Calculated properties

crystal & system & method & remark & result \\
\hline
a-InGaZnO4 at a low density of 4.75 g/cm³ & Ga atom (bonded to 4 O; 3.30 Å from the defect) at an O vacancy with one H 4.1 Å away (charge +1; as H on metal; the missing O was bonded to 2 Ga and 1 Zn; the metals nearest to the vacant site are Zn at 2.0 Å, Ga at 2.5 Å, Ga at 3.3 Å, In at 3.6 Å and In at 3.7 Å) & DFT-r2SCAN & such values missed their lab check; a learned potential made the glass; includes a lasting rearrangement of the glass & gallium-71 quadrupolar coupling C_Q 18.1 MHz; electric-field-gradient (EFG) asymmetry η 0.82 \\
In-Ga-O in the amorphous phase (In:Ga at. ratio 1:5) & Ga atom (bonded to 4 O; 3.32 Å from the defect) at interstitial H (charge +1; as a hydroxyl; nearest metals Ga at 2.4 Å, Ga at 2.5 Å, In at 2.5 Å, Ga at 2.7 Å and Ga at 3.3 Å) & LAK on r²SCAN geometries & such values missed their lab check; a learned potential made the glass; the sign means little, as η is near 1 & gallium-71 quadrupolar coupling C_Q 15.8 MHz \\
Ga-Zn-O in the amorphous phase (Ga:Zn at. ratio 1:1) & Ga atom (bonded to 4 O; 2.41 Å from the defect) at interstitial H (charge +1; as a hydroxyl; nearest metals Zn at 2.3 Å, Zn at 2.3 Å, Ga at 2.4 Å, Zn at 2.5 Å and Ga at 3.0 Å) & HSE06 on r²SCAN geometries & such values missed their lab check; a learned potential made the glass & gallium-71 quadrupolar coupling C_Q 20.0 MHz \\
Ga-Zn-O in the amorphous phase (Ga:Zn at. ratio 2:1) & Ga atom (bonded to 4 O; 3.84 Å from the defect) at interstitial H (charge -1; as H on metal; nearest metals Zn at 1.6 Å, Zn at 1.7 Å, Zn at 2.8 Å, Ga at 3.0 Å and Zn at 3.1 Å) & LAK on r²SCAN geometries & such values missed their lab check; a learned potential made the glass; usually not the lowest form at this charge & gallium-71 quadrupolar coupling C_Q 12.9 MHz \\
amorphous In-Ga-Zn oxide (In:Ga:Zn = 1:3:6) & Ga atom (bonded to 5 O; to 4 O without the defect; 3.28 Å from the defect) at an O vacancy (charge 0; the missing O was bonded to 1 Ga and 3 Zn; nearest metals Zn at 1.7 Å, Zn at 1.7 Å, Zn at 1.9 Å, Ga at 2.1 Å and Ga at 3.3 Å) & HSE06 on r²SCAN geometries & such values missed their lab check; a learned potential made the glass & gallium-71 quadrupolar coupling C_Q -28.2 MHz \\
amorphous Ga-Zn oxide (Ga:Zn = 1:5) & Ga atom (bonded to 4 O; 3.79 Å from the defect) at an O vacancy holding one H (charge +1; as H on metal; the missing O was bonded to 1 Ga and 3 Zn; nearest metals Ga at 1.7 Å, Zn at 2.0 Å, Zn at 2.3 Å, Zn at 2.4 Å and Zn at 3.4 Å) & LAK on r²SCAN geometries & such values missed their lab check; a learned potential made the glass & gallium-71 quadrupolar coupling C_Q 15.5 MHz \\
amorphous Ga2O3 & Ga atom (bonded to 4 O; 3.56 Å from the defect) at an O vacancy holding one H (charge +1; as H on metal; the missing O was bonded to 3 Ga; nearest metals Ga at 1.8 Å, Ga at 2.1 Å, Ga at 2.4 Å, Ga at 3.2 Å and Ga at 3.5 Å) & HSE06 on r²SCAN geometries & such values missed their lab check; a learned potential made the glass & gallium-71 quadrupolar coupling C_Q 17.2 MHz \\
amorphous In-Ga-Zn oxide (In:Ga:Zn = 5:1:6) & Ga atom (bonded to 4 O; 3.93 Å from the defect) at an O vacancy (charge +2; the missing O was bonded to 1 In and 3 Zn; nearest metals Zn at 2.2 Å, In at 2.3 Å, Zn at 2.3 Å, Zn at 2.9 Å and Zn at 3.7 Å) & DFT-r2SCAN & such values missed their lab check; a learned potential made the glass; includes a lasting rearrangement of the glass & gallium-71 quadrupolar coupling C_Q -16.6 MHz; electric-field-gradient (EFG) asymmetry η 0.71 \\
amorphous indium gallium zinc oxide with an atomic ratio of In:Ga:Zn = 1:1:2 & Ga atom (bonded to 4 O; 3.70 Å from the defect) at an O vacancy (charge 0; the missing O was bonded to 2 In and 1 Ga; nearest metals Ga at 1.5 Å, In at 1.7 Å, In at 2.2 Å, Ga at 3.3 Å and Ga at 3.5 Å) & HSE06 on r²SCAN geometries & such values missed their lab check; a learned potential made the glass & gallium-71 quadrupolar coupling C_Q -14.5 MHz \\
Ga-Zn-O in the amorphous phase (Ga:Zn at. ratio 1:2) & Ga atom (bonded to 4 O; 3.53 Å from the defect) at interstitial H (charge -1; as H on metal; nearest metals Zn at 1.7 Å, Ga at 1.7 Å, Zn at 2.7 Å, Zn at 3.0 Å and Zn at 3.1 Å) & DFT-r2SCAN & such values missed their lab check; a learned potential made the glass; usually not the lowest form at this charge & gallium-71 quadrupolar coupling C_Q 4.8 MHz; electric-field-gradient (EFG) asymmetry η 0.61 \\
amorphous In-Ga-Zn oxide (In:Ga:Zn = 1:3:2) & Ga atom (bonded to 4 O; 3.53 Å from the defect) at an O vacancy (charge 0; the missing O was bonded to 2 Ga and 1 Zn; nearest metals Ga at 1.5 Å, Ga at 1.6 Å, Zn at 1.9 Å, Ga at 3.5 Å and Zn at 3.5 Å) & HSE06 on r²SCAN geometries & such values missed their lab check; a learned potential made the glass & gallium-71 quadrupolar coupling C_Q 18.1 MHz \\
amorphous In-Ga oxide (In:Ga = 1:2) & Ga atom (bonded to 4 O at 1.82 to 1.88 Å) (the higher in coupling of 2 such), defect-free, quenched sample 5 & r²SCAN with semicore states & such values missed their lab check; a learned potential made the glass; the sign means little, as η is near 1 & gallium-71 quadrupolar coupling C_Q -8.4 MHz \\